Crystal & Symmetry & Theory & Result \\
\hline
tetragonal Al$_{2}$PdIr & P4/mmm, No. 123 & r2SCAN meta-GGA & N(E$_{F}$) with SOC 0.21 per eV per atom \\
trigonal CrInPbF$_{6}$ & P$\bar{3}$1c, No. 163 & r2SCAN+U & lead 6s occupation number per atom 1.9; centre of gravity of the occupied Pb 6s states with respect to the top of the valence band -6.62 eV; lead 6p occupation number per atom 0.7; centre of gravity of the occupied Pb 6p states with respect to the top of the valence band -5.24 eV; indium 5s occupation number per atom 1.8; centre of gravity of the occupied In 5s states with respect to the top of the valence band -1.33 eV \\
Sr3Ce2HfN6 & C2/m & HSE06 hybrid DFT & calculated bandgap 1.88 eV \\
monoclinic As$_{6}$O$_{13}$ & P2$_{1}$/m, No. 11 & r2SCAN meta-GGA & effective mass of electrons at an angle of 4° to [101] 0.37 m0; electron effective mass along the b axis 0.39 m0; effective mass of electrons at an angle of 15° to [10$\bar{1}$] 0.42 m0 \\